Compound	Space group	Method	ε2 at 0.5 eV excluding the intraband (Drude) term	ε2 at 0.75 eV excluding the intraband (Drude) term	ε2 at 1 eV excluding the intraband (Drude) term	ε2 at 1.25 eV excluding the intraband (Drude) term	ε2 at 1.5 eV excluding the intraband (Drude) term	ε2 at 2 eV excluding the intraband (Drude) term
Y3Pd2Cu	P2_1/m, No. 11	r2SCAN meta-GGA	69	55	35	26	18	13
marcasite-type copper diselenide	-	r2SCAN meta-GGA	14	18	11	6.5	4.7	6.0